First-principles data

With ωB97M-V//ωB97X-D3(BJ), we obtain for gaseous AlCl3(NMe3) (name: trichloro(trimethylamine)aluminium) a contribution of nitrogen 2p atomic orbitals to the molecular orbital holding the excess electron in the dissociated anion of 69 %, a contribution of hydrogen 1s atomic orbitals to the molecular orbital holding the excess electron in the dissociated anion of 17 %, a contribution of carbon 2p atomic orbitals to the molecular orbital holding the excess electron in the dissociated anion of 8 % and an rms radius of the added electron's orbital after fragmentation of the anion of 1.8 angstrom.